Calculated properties

With PBE, we obtain for Ag4Lu (space group I4/m, no. 87) a calculated band gap of 0.00 eV.

Calculations on WLiN2 (space group P6_3/mmc, no. 194) with PBE yield a calculated band gap of 0.00 eV.

Calculations on ordered NaTa0.5Nb0.5O3 (space group P2_1, no. 4) with HSE06 yield a calculated band gap of 3.92 eV.

Calculations on rubidium tetrachlorochromate(II) (space group P4_2/mnm, no. 136) with r²SCAN+rVV10 yield a calculated band gap of 2.58 eV.

Calculations on BeYO2F (space group C222_1, no. 20) with HSE06 yield a calculated band gap of 5.43 eV.

Calculations on alpha-silver metavanadate with r²SCAN+rVV10 yield a calculated band gap of 0.76 eV.

Calculations on Al3Cs4F13 (space group P4/mmm, no. 123) with HSE06 yield a calculated band gap of 8.11 eV.

Calculations on Zr3O4TeS (space group P4mm, no. 99) with r²SCAN+rVV10 yield a calculated band gap of 0.68 eV.

Calculations on CuTlTe4 (space group P2_12_12_1, no. 19) with HSE06 yield a calculated band gap of 0.65 eV.

With r2SCAN, we obtain for Na4MnN3 (space group C2/m) a calculated band gap of 0.20 eV.

Calculations on triiron silicide (space group Pm-3m, no. 221) with r2SCAN yield a calculated band gap of 0.00 eV. In experiments on Fe3Si (Fm-3m), the band gap is 0 eV (metallic, no gap).

With HSE06, we obtain for InBaO2F (space group Pmma, no. 51) a calculated band gap of 3.80 eV.